Task: estimate the HSE06 result for tetragonal Y₃AgZn₂ (space group P4/mmm).
Answer: calculated band gap 0.00 eV

Q: What does PBEsol+DMFT give for a (001) film of Fe₃Pt₂ (~9 Å slab cut parallel to {100} of the cubic parent structure, with Co occupying the outermost Fe sites)?
A: The calculated band gap is 0.00 eV.

Task: estimate the HSE06 result for a (111)-oriented surface of cubic Y₆Al₂N (space group Fm3̄m) (film 5.5 angstroms in thickness).
Answer: calculated band gap 0.00 eV

Q: What does HSE06 give for a (110)-oriented surface of tetragonal La₅As₄Bi (space group I4/mmm) (film 12.4 angstroms in thickness)?
A: The calculated band gap is 0.00 eV.